Computed values

formula  symmetry  system  theory  remark  result
CuNiS<sub>2</sub>  P3m1, No. 156  Mn-on-Ni substitution (site 3 of 3), 1 of 9 replaced  GGA-PBE  doubtful: it includes the strain energy of another functional's geometry  substitution energy E<sub>sub</sub> -0.60 eV
Hf<sub>2</sub>CSn MAX phase  -  neutral Hf vacancy, cell size N<sub>atoms</sub> = 32  r²SCAN  -  average nearest-neighbor outward relaxation at the defect site 0.107 Å; greatest distance moved by any host atom 0.107 Å